Simulation summary

r2SCAN gives substitutional Ti on the W sublattice at the (211) twin boundary in C11b WSi2 (W-site substitution at the site of greatest compression, GB area per solute 0.85 nm²) (remark: not checked against measurements) a segregation energy relative to a substitutional site in bulk WSi2 (negative = favorable segregation) of -0.08 eV.